When La4Ni3O9 (Immm) is calculated with r2SCAN+U, the formation enthalpy is -2.72 eV/atom.
When MoTcS2Br2 (Imm2) is calculated with r2SCAN, the formation enthalpy is -0.76 eV/atom.
We ran PBE on CsCl-type titanium(IV) carbide and found that its volumetric mass density is 4.99 g cm⁻³, its energy relative to competing phases is 1177 meV/atom, its crystal binding energy relative to isolated atoms is 6.23 eV/atom and its D(E_F) is 1.21 per eV per atom. When TiC (face-centred cubic, Fm-3m) is measured, the density is 4.93 g/cm³ (298 K). When TiC (rock salt, Fm-3m) is measured, the cohesive energy is 7.3 eV per atom.
We ran PBE on KCuO (Cmcm) and found that its formation enthalpy is -0.98 eV/atom.
When La2Hf4O11 (Cm) is calculated with r2SCAN, the formation enthalpy is -3.80 eV/atom.
We ran r2SCAN+rVV10 on Hg₂SnSe₄ (P-42m) and found that its formation enthalpy is -0.30 eV/atom.
When pyrochlore Lu₂V₂O₇ is calculated with PBE0, the formation enthalpy is -3.15 eV/atom.
When AlTiN₂ (R-3m) is calculated with PBE, the cell volume per atom is 9.1 Å³ per atom.